Calculated properties

An O atom (of a hydroxyl; neighbours Zn at 2.12 Å (which has 4 O), In at 2.21 Å (6 O), In at 2.27 Å (4 O); H at 0.969 Å; 0.97 Å from the defect) at an O vacancy holding two H (charge +2; as one H on metal and a hydroxyl; the missing O was bonded to 1 In and 3 Zn; nearest metals In at 1.9 Å, Zn at 2.2 Å, Zn at 2.2 Å, Zn at 2.3 Å and In at 3.3 Å) in amorphous In-Zn oxide (In:Zn = 1:3) was studied in HSE06 ΔSCF on r2SCAN geometries (remark: a learned potential made the glass; without the cell's charged background, about 0.2 eV higher per unit of positive charge), where its O 1s XPS binding energy shift vs. the mean over O atoms in the defect-free film equals 2.04 eV.
An O atom (bonded to 2 In and 2 Zn; 3.41 Å from the defect) at interstitial H (charge -1; as a hydroxyl; nearest metals In at 2.5 Å, In at 2.5 Å, In at 2.7 Å, Zn at 2.8 Å and In at 2.9 Å) in amorphous In-Zn oxide (In:Zn = 1:1) was studied in r2SCAN (remark: such values missed their lab check; a learned potential made the glass; it may ionize in a larger cell; metals trap two of the electrons, and in HSE06 such forms are almost never as stable as charge +1), where its C_Q (e²qQ/h) of ¹⁷O equals 4.48 MHz and its quadrupolar asymmetry parameter η_Q equals 0.61.
An O atom (bonded to 3 In and 2 Zn; to 2 In and 2 Zn without the defect; 3.27 Å from the defect) at an O vacancy (charge +2; the missing O was bonded to 2 In and 1 Zn; nearest metals In at 2.1 Å, Zn at 2.4 Å, In at 3.0 Å, Zn at 3.0 Å and In at 3.2 Å) in amorphous In-Zn oxide (In:Zn = 2:1) was studied in r2SCAN (remark: such values missed their lab check; a learned potential made the glass; includes a lasting rearrangement of the glass), where its C_Q (e²qQ/h) of ¹⁷O equals 1.58 MHz and its quadrupolar asymmetry parameter η_Q equals 0.58.
the gas-phase dissociative ionization e⁻ + CoCp(C2Me2)(CO) → Co(C2Me2)(CO) + Cp⁺ + 2 e⁻ (C2Me2: 2-butyne) was studied in ωB97M-V//ωB97X-D3(BJ) (remark: not checked against measurements; the double hybrid and the other functionals disagree), where its 0 K thermochemical threshold energy equals 11.28 eV.
the (40-43) twin boundary in WC-type TaN was studied in PBEsol (remark: not checked against measurements; a lower structure may exist; the cut leaves faces that lie above the crystal's plain ones), where its separation work equals 4.20 J/m^2.
the aqueous reaction HF + Ga(OH)2(OGaCl2(H2O))(H2O) → GaFCl2(H2O) + Ga(OH)3(H2O) (undissociated molecules at 1 mol/L in pure water, no explicit solvent) was studied in LC-ωPBE-D3(BJ)/SMD//B3LYP-D4 (remark: checked against only a few measurements; the continuum hydrates HF too weakly), where its ΔG of reaction (25 °C) equals 8.0 kJ mol⁻¹.
Within harmonic transition-state theory on rev-vdW-DF2, the reaction Al(N(CH3)2)2* + CuI* → Al(N(CH3)2)2I* + Cu* on Al/Cu-terminated η2-CuAl(001) (axes b < c < a) (remark: this method missed its lab check on barriers) is found to have a log10 k_fwd (s⁻¹ per site, unit coverages) at 200 °C of 4.0, a log10 k_fwd (s⁻¹ per site, unit coverages) at 300 °C of 5.5, a log10 k_fwd (s⁻¹ per site, unit coverages) at 400 °C of 6.5 and a log₁₀(k_−1/s⁻¹), reverse step, per site with θ = 1 for each reacting adsorbate, T = 300 °C of 9.0.
Within r2SCAN+rVV10 on rescaled PBEsol geometries, the F adatom on the (111) surface of Co [#225] (F adsorbed at the close-packed B step (triangular microfacet) of unreconstructed stepped (332) with 11.3 Å wide terraces, coordinated to 2 edge Co, one adsorbate every 7.3 Å along the step) (remark: not checked against measurements) is found to have an E − E(most stable terrace site) of -0.49 eV.
Within r2SCAN, S_i diffusion in TiAlN2 [#141] (host N pushed off its site and replaced by S in the relaxed initial state) (remark: not checked against measurements; the small cell strains the interstitial, raising its energy; the small cell strains the saddle, raising its energy; a lower path may have been missed; by separate channels that join only at a higher energy) is found to have an energy barrier to diffusion parallel to the (001) plane uncorrected for zero-point vibrations of 3.56 eV and a ZPE-corrected diffusion barrier in the (001) plane of 3.56 eV.
Within optB88-vdW//rev-vdW-DF2, the reaction AlH3(N(CH3)3)* → AlH3* + N(CH3)3* on Mo(110) precovered with 8.0 Cl per nm² (surface cell area 1.12 nm²) (remark: the same calculation in rev-vdW-DF2 missed its lab check on clean surfaces' barriers; the barrier may be too high, as the path starts above the reactants' lowest state; the layer rearranges into a higher form than its reference, and a lower one may exist; the clean surface was searched harder than the layer; only an estimate, as no saddle converged) is found to have a transition-state energy relative to that on the clean surface, both referenced to the gas phase of 2.54 eV.
Within r2SCAN+rVV10, the band of the antisymmetric C-H stretch of CH3 bonded to Si (2 modes per cell) at the reacting site after the step SiMe3(NMe2) → SiMe3* + NMe2* on bare W(110) (1.1 nm² cell) (remark: the product may have lower forms) is found to have an average length of the stretching bonds of 1.093 Å and a Cartesian interatomic force constant along the bond of 30.3 eV/Å².
Within optB86b-vdW on r2SCAN geometries, Cr solute in TiC [#225] (rich limits from the elemental reference phases or the onset of spontaneous vacancy formation, neglecting secondary compound phases) (remark: not checked against measurements) is found to have a Q_int (equilibrium, Ti-rich, from the most stable site) of 6.15 eV and a Q_int (equilibrium, C-rich, from the most stable site) of 7.01 eV.
Within PBEsol ΔSCF on r2SCAN geometries, an N atom (bonded to 4 Ti at 1.97 to 2.21 Å; 2.4 Å from the defect's centre; 0.5 Å into the electrode from the electrode's outer plane) at interstitial F (0.6 Å outside the electrode's outer plane) in a stack of TiN(001)/m-HfO2(010)/TiN(001) (+7.5 O/nm²) (remark: atoms' shifts narrowly missed their lab check; one small model of the interface; includes a wider rearrangement of the stack; atoms move off their sites) is found to have a N 1s BE (vs. E_F, calibrated to one measured line) of 395.83 eV, a N 1s BE shift vs. the mean BE inside the defect-free electrode of -1.47 eV, a N 1s core-level shift in the initial-state approximation, relative to the average for atoms inside the electrode in the absence of the defect of -1.36 eV and a total minus initial-state N 1s core-level shift, both measured from the mean line inside the electrode in the defect-free model of -0.11 eV.
Within r2SCAN, an O atom (bonded to 3 Ga; 3.45 Å from the defect) (the lower in shift of 2 such) at an O vacancy with one H 2.4 Å away (charge -1; as H on metal; the missing O was bonded to 4 Ga; the metals nearest to the vacant site are Ga at 1.2 Å, Ga at 1.5 Å, Ga at 3.2 Å, Ga at 3.4 Å and Ga at 3.4 Å) in Ga2O3 with an amorphous structure (remark: not checked against measurements; a learned potential made the glass; metals trap two of the electrons; without the cell's charged background, about 0.2 eV higher per unit of positive charge; with the core hole its sign may differ) is found to have an initial-state O 1s core-level binding energy shift relative to the O average in the defect-free film of -0.37 eV and an initial-state O 1s core-level binding energy shift relative to the same atom in the defect-free structure of 0.00 eV.
A C–Ga defect pair (C_O–Ga_In) in c-In2O3 (charge +3, spin 1/2, on the In site with 6 O at a mean 2.19 Å, about C1 symmetry, nucleus: In with 5 O at 2.09 to 2.31 Å, 3.4 Å from the atom with the most spin) was studied in DD-PBE0 on HSE06 geometries (remark: probably depends on the cell's size; the isotropic part lacks core polarization), where its isotropic hyperfine coupling constant a_iso for ¹¹⁵In equals 242 MHz and its ¹¹⁵In anisotropic HF coupling A_aniso (A∥ = A_iso + 2A_aniso) equals 1.06 MHz.
Within transition-state theory on HSE06-D3(BJ)//r2SCAN+rVV10 with a CCSD(T) cluster correction, the etch step (*Si)SiF3 + Br(g) → *Si• + SiBrF3(g) (Br• breaking the last Si-Si back bond; once the site has reacted with 2 F2) on Si(110):F with one F per top Si (1.25 nm² surface cell) (remark: this method missed its lab check on barriers; a lower path may exist; semilocal DFT tends to lower or remove radicals' barriers) is found to have a log10 of the rate constant (s⁻¹) from the adsorbed state at 25 °C of -1.2 and a log10 of the rate constant (s⁻¹) from the adsorbed state at 250 °C of 4.6.
A Ca–vacancy defect pair (Ca_Ga–V_Ga) in GaN (net magnetization 1 μB (q = -1), 2 μB (q = -2), metastable geometry for q = -2) was studied in DD-r2SCAN (remark: one charge is never the lowest (negative U); the pair isn't bound at some charges), where its (2−/−) defect level above the top of the valence band equals 3.28 eV and its (2−/−) defect level below the bottom of the conduction band equals 0.41 eV.
interstitial C near the interface of SiO2 on 4H-SiC(1-100) (6.2 Å into the 4H-SiC from interface 2, bonded to 1 C + 2 Si at charge +2, bonded to 4 Si at charge -2) was studied in HSE06 (remark: one site in one model; its depth differs with its charge; this method missed its lab check), where its thermodynamic charge-state transition energy (0/-1) measured from the valence band top of 4H-SiC equals 2.29 eV, its E_C − ε(0/-1) of 4H-SiC equals 0.85 eV, its ε(0/-1) − E_VBM, a-SiO2 equals 4.78 eV and its thermodynamic transition level (0/-1), energy below the conduction band minimum of amorphous SiO2 equals 2.69 eV.
an excess boron atom in a-Ta4N5 (in one cell, at the most stable site, with nearby atoms N 1.46, Ta 2.15, Ta 2.22, Ta 2.29, Ta 2.30 Å away, without zero-point energy) was studied in r2SCAN (remark: not checked against measurements; a learned potential made the glass), where its lowest-energy-site solution energy per atom vs. α-rhombohedral B equals -0.58 eV.
An O atom (bonded to 1 In and 2 Ga; 3.86 Å from the defect) at interstitial H (charge +1; as a hydroxyl; nearest metals Zn at 2.3 Å, Zn at 2.4 Å, Ga at 2.4 Å, Ga at 2.5 Å and In at 3.0 Å) in amorphous In-Ga-Zn oxide (In:Ga:Zn = 2:3:1) was studied in r2SCAN (remark: not checked against measurements; a learned potential made the glass; without the cell's charged background, about 0.2 eV higher per unit of positive charge; with the core hole its sign may differ), where its initial-state O 1s core-level binding energy shift relative to the O average in the defect-free film equals -0.07 eV and its initial-state O 1s core-level binding energy shift relative to the same atom in the defect-free structure equals -0.35 eV.
Within HSE06 on r2SCAN geometries, Cd_Ga at the Ga core of the 90° Shockley partial dislocation in GaAs [#216] (Burgers vector 1/6⟨112⟩, line along ⟨110⟩, glide plane (111), core structure: glide set, with the double-period reconstruction, one defect per 16.0 Å of line) (remark: the same calculation in r2SCAN missed its lab check in Si; includes the potential of a charged line, which depends on the cell) is found to have a binding energy to the dislocation (positive = attractive) for a mid-gap Fermi level, charge state +1 at the core and -1 in the bulk of 0.42 eV and an E_b to the dislocation (q = -1, E_b > 0 attractive) of 0.22 eV.
Within HSE06, H_i near Al2O3/In-terminated InP(001) (0.5 Å into the amorphous Al2O3 from interface 2, the lower cation-terminated (001) face of InP against Al2O3, bonded to 1 O at charge +1) (remark: one site in one model) is found to have a net spin polarization N↑ − N↓ in charge state +1 of 0.00 Bohr magnetons, a d(H–O), shortest bond of the H atom, q = +1 of 0.955 Å and an IAO atomic charge of H for the defect in charge state +1 of 0.37 e.
an O vacancy near the interface of SiO2 on Si0.5Ge0.5(001) strained to Si (0.9 Å into the Si0.5Ge0.5 from interface 1, total charge 0, reaction: Si-Si + H2O → Si-OH + H-Si) was studied in r2SCAN + transition-state theory with a kT/h prefactor (remark: one path at one site in one model; the bonds that change differ from those named; the reactants have a lower arrangement; not checked against measurements), where its common logarithm of the forward rate coefficient in s⁻¹, with zero-point correction, at 125 °C equals 9.6 and its common logarithm of the forward rate coefficient in s⁻¹, with zero-point correction, at 400 °C equals 11.2.
Within HSE06, a near-interface Ga dangling bond (three As neighbours) with an extra F, HfO2 on GaAs(110) (0.9 Å below interface 1 on the GaAs side, top HfO2/GaAs(110) interface) (remark: one site in one model; the site was built around H, so may be tight; a lower structure may be missing; the passivant also bonds to other atoms; not checked against measurements) is found to have a passivation energy referenced to molecular F2 (negative = exothermic, E_F at mid-gap of GaAs) of -4.69 eV and a passivation ΔE (exothermic negative) for reaction with HF giving off 1/2 H2, Fermi level at gap center of GaAs of -1.79 eV.
Within LAK on r2SCAN geometries, a Ga atom (neighbours O at 1.85, 1.94, 1.95, 1.96 and 1.98 Å; nearest metal Ga at 3.09 Å; 4.43 Å from the defect) at an O vacancy (charge +1; the missing O was bonded to 2 Ga and 1 Zn; nearest metals Ga at 1.7 Å, Zn at 2.3 Å, Ga at 3.1 Å, Ga at 3.3 Å and Ga at 3.4 Å) in amorphous Ga-Zn-O with Ga:Zn = 2:1 (remark: not checked against measurements; a learned potential made the glass; it may ionize in a larger cell; the isotropic part lacks core polarization; this form is never the stable one in HSE06) is found to have an isotropic component of the ⁶⁹Ga hyperfine coupling tensor of 42.3 MHz, a ⁶⁹Ga principal hyperfine coupling (smallest in magnitude) of 41.7 MHz, a principal ⁶⁹Ga hyperfine coupling constant of intermediate magnitude of 42.0 MHz and a largest-magnitude principal value of the ⁶⁹Ga hyperfine tensor of 43.1 MHz.
A Zn atom (bonded to 5 O at 2.00 to 2.24 Å) in amorphous InGaZnO4 (cooled at 3 K/ps) (defect-free, quenched sample 6) was studied in r2SCAN with semicore states (remark: such values missed their lab check; a learned potential made the glass), where its electric quadrupole interaction constant C_Q(⁶⁷Zn) equals -11.7 MHz.
Within LAK on r2SCAN geometries, an In atom (bonded to 6 O at 2.10 to 2.27 Å) in amorphous In-Ga-O with In:Ga = 3:1 (undefected host, quenched structure no. 6) (remark: such values missed their lab check, which had only other elements; a learned potential made the glass) is found to have a ¹¹⁵In quadrupole coupling C_Q (eQV_zz/h) of 186 MHz.
Within rev-vdW-DF2, subsurface fluorine occupying an interstitial position in Sc-terminated ScSi(010) (axes c < a < b, the most weakly bound atom of an adsorbed layer of 5.2 F atoms/nm² (3 per cell), with the others left on the surface, most stable site 2.15 to 4.3 Å deep) (remark: this method missed its lab check on pure metals) is found to have an energy with respect to surface-adsorbed F of 1.20 eV.
the gas-phase protolysis Ni(CH2CHCH2)Cp + H2O2 → Ni(OOH)Cp + CH3CHCH2 was studied in PW6B95-D3(BJ)//ωB97X-D3(BJ) (remark: the same calculation in ωB97M-V missed its lab check on activation energies; part of the path wasn't followed, so the barrier may be higher), where its ΔH‡ (298 K, singlet path, vs. separated reactants) equals 62.3 kJ mol⁻¹.
Within rev-vdW-DF2, an ordered monolayer of the sulfonic acid C18H38O3S (R-SO3H → RSO3* + H*, R = octadecyl, H* on a surface anion) on bare tetragonal SrTiO3(001), SrO-ended (grafting density 3.3 molecules/nm², 1 per simulation cell) (remark: not checked against measurements) is found to have a ΔE_rxn per molecule (vs uncoated surface + gas, negative if favourable) of -4.24 eV and a grafting energy per unit area from the vapour onto the ungrafted surface (negative = favourable) of -14.0 eV/nm².
A Mg–Cu defect pair (Mg_Hf–Cu_i) in baddeleyite-type HfO2 (charge 0, spin 1/2, about C1 symmetry, nucleus: O with 1 Cu at 1.93 Å and 3 Hf at 2.12 to 2.19 Å, 1.93 Å from the atom with the most spin) was studied in HSE06, where its isotropic ¹⁷O hyperfine constant A_iso equals -30.4 MHz, its ¹⁷O dipolar hyperfine coupling T (A∥ = a_iso + 2T) equals -14.5 MHz, its ¹⁷O quadrupole coupling constant equals -2.63 MHz, its electric field gradient asymmetry parameter equals 0.61, its spin-up minus spin-down electron count in the atom's Voronoi cell equals 0.077 electrons and its PAW-sphere s spin population of the atom equals 0.004 electrons.
Within harmonic transition-state theory on RPBE//rev-vdW-DF2, the reaction Ru(acac)2* + O* → Ru(acac)* + CH3C(O)2CHC(CH3)O* on Ru(10-11) (acac: acetylacetonate) (remark: close to its periodic image, so may depend on the cell's size; the path may rise further; a much lower path may exist; only an estimate, as no saddle converged) is found to have a log₁₀(k_−1/s⁻¹), reverse step, per site with θ = 1 for each reacting adsorbate, T = 300 °C of -5.2.